First-principles data

LAK on r²SCAN geometries gives a Ga atom (bonded to 5 O; to 6 O without the defect; 2.43 Å from the defect) at an O vacancy (charge +2; the missing O was bonded to 3 Ga; nearest metals Ga at 2.4 Å, Ga at 2.7 Å, Ga at 2.9 Å, Ga at 3.3 Å and Ga at 3.5 Å) in a-In–Ga–Zn–O with cation ratio In:Ga:Zn = 1:4:1 (remark: such values missed their lab check; a learned potential made the glass) a ⁷¹Ga QCC (C_Q) of 18.9 MHz.
HSE06 on r²SCAN geometries gives a Ga atom (bonded to 5 O; 2.82 Å from the defect) at an O vacancy (charge +2; the missing O was bonded to 3 Ga; nearest metals Ga at 1.7 Å, Ga at 2.1 Å, Ga at 2.8 Å, Ga at 3.1 Å and Ga at 3.6 Å) in amorphous Ga2O3 (remark: such values missed their lab check; a learned potential made the glass; includes a lasting rearrangement of the glass; the sign means little, as η is near 1) a ⁷¹Ga QCC (C_Q) of 34.0 MHz.
r²SCAN gives a Ga atom (bonded to 4 O; to 5 O without the defect; 1.99 Å from the defect) at an O vacancy (charge +2; the missing O was bonded to 3 Ga; nearest metals Ga at 1.6 Å, Ga at 2.0 Å, Ga at 2.1 Å, In at 2.9 Å and Ga at 3.6 Å) in a-In-Ga-O (cation ratio In:Ga = 1:5) (remark: such values missed their lab check; a learned potential made the glass) a ⁷¹Ga QCC (C_Q) of -26.7 MHz and an asymmetry parameter η of the electric field gradient tensor of 0.65.
r²SCAN predicts that a Ga atom (bonded to 4 O at 1.79 to 1.86 Å) in a-Ga-Zn-O (cation ratio Ga:Zn = 2:1) (no defects, quench #8) (remark: such values missed their lab check; a learned potential made the glass) has a ⁷¹Ga QCC (C_Q) of 15.4 MHz and an asymmetry parameter η of the electric field gradient tensor of 0.88.
r²SCAN gives a Ga atom (neighbours O at 1.80, 1.85, 1.85 and 1.86 Å; nearest metal In at 2.98 Å; 3.42 Å from the defect) at an O vacancy (charge +2; the missing O was bonded to 2 Ga and 1 Zn; nearest metals Ga at 1.7 Å, Ga at 2.3 Å, Zn at 2.5 Å, Ga at 3.4 Å and Zn at 3.7 Å) in a-In–Ga–Zn–O with cation ratio In:Ga:Zn = 2:3:1 (remark: such values missed their lab check; a learned potential made the glass; includes a lasting rearrangement of the glass) a ⁷¹Ga QCC (C_Q) of -13.1 MHz and an asymmetry parameter η of the electric field gradient tensor of 0.43.
LAK on r²SCAN geometries predicts that a Ga atom (neighbours O at 1.83, 1.98, 2.10 and 2.21 Å; H at 1.56 Å; nearest metal Ga at 2.95 Å; 1.56 Å from the defect) at an O vacancy holding two H (charge 0; as two H on metals; the missing O was bonded to 3 Ga; nearest metals Ga at 1.9 Å, Ga at 2.3 Å, Ga at 2.4 Å, Ga at 2.9 Å and Ga at 3.0 Å) in a-In-Ga-O (cation ratio In:Ga = 1:2) (remark: such values missed their lab check; a learned potential made the glass) has a ⁷¹Ga QCC (C_Q) of -42.8 MHz and an asymmetry parameter η of the electric field gradient tensor of 0.24.
LAK on r²SCAN geometries gives a Ga atom (bonded to 4 O; 3.98 Å from the defect) at an O vacancy (charge 0; the missing O was bonded to 3 Ga; nearest metals Ga at 1.2 Å, Ga at 1.7 Å, Ga at 2.6 Å, Ga at 3.1 Å and Ga at 3.1 Å) in a-Ga-Zn-O (cation ratio Ga:Zn = 5:1) (remark: such values missed their lab check; a learned potential made the glass; includes a lasting rearrangement of the glass) a ⁷¹Ga QCC (C_Q) of 8.4 MHz.
r²SCAN gives a Ga atom (bonded to 4 O at 1.81 to 1.92 Å) in amorphous In-Ga-Zn oxide (In:Ga:Zn = 1:2:1) (defect-free, quenched sample 5) (remark: such values missed their lab check; a learned potential made the glass) a ⁷¹Ga QCC (C_Q) of -12.1 MHz and an asymmetry parameter η of the electric field gradient tensor of 0.87.
r²SCAN gives a Ga atom (neighbours O at 1.83, 1.85, 1.87 and 1.90 Å; nearest metal In at 3.11 Å; 2.25 Å from the defect) at interstitial H (charge +1; as a hydroxyl; nearest metals Ga at 2.2 Å, Ga at 2.4 Å, Zn at 2.5 Å, In at 3.0 Å and In at 3.0 Å) in amorphous In-Ga-Zn oxide (In:Ga:Zn = 3:2:1) (remark: such values missed their lab check; a learned potential made the glass) a ⁷¹Ga QCC (C_Q) of -23.3 MHz and an asymmetry parameter η of the electric field gradient tensor of 0.26.